Calculated properties

Q: What does DFT-HSE06 give for orthorhombic AuSnSb2 (#65) (remark: doubtful: it includes the strain energy of another functional's geometry)?
A: The formation energy from the elements is 0.0 eV per atom.

Task: estimate the HISS result for a neutral arsenic antisite on the phosphorus site (site 1 of 6) in triclinic In7P6As (#1) (28 atoms/cell).
Answer: calculated largest energy gap near the Fermi level 1.627 eV and calculated E_LUMO − E_HOMO 1.627 eV

Task: estimate the optB88-vdW result for an arsenic dopant on a sulfur site in rhombohedral LaSAt (#166) (on 1 of 8 sublattice sites).
Answer: total spin moment per cell 1 μB and highest spin magnetic moment among all atomic sites 0.258 μB

Task: estimate the DFT-PBEsol result for Sc substituting for Hf in Hf3Si (Pm-3n) (1 in 24).
Answer: N(E) within ~0.4 eV of E_F 1.064 states/eV per atom

Q: What does DFT-PBEsol give for a palladium dopant on a nickel site in tetragonal Fe5Pt3Ni2 (#123) (dopant: Pd, 25%)?
A: The a-axis lattice constant is 2.639 Å, the c is 18.18 Å, the average of the 12 shortest interatomic distances from the doping site is 2.600 Å and the change in cell volume per atom is 1.751 %.

Task: estimate the DFT-PBEsol result for a neutral copper antisite on the rhodium site in cubic RhPdCuAl (#216) (32 atoms per supercell, pure elements as reference).
Answer: energy of formation 0.7 eV

Q: What does DFT-r2SCAN give for CdO (I4/mcm)?
A: The a-axis lattice constant is 7.648 Å and the c is 4.697 Å.

Task: estimate the DFT-r2SCAN result for an indium dopant on a silver site in tetragonal AgGa2Se4 (#111) (on 1 of 4 sublattice sites).
Answer: a-axis lattice constant 5.411 Å, c 6.138 Å, average of the 4 shortest interatomic distances from the doping site 2.612 Å and change in cell volume per atom 0.770 %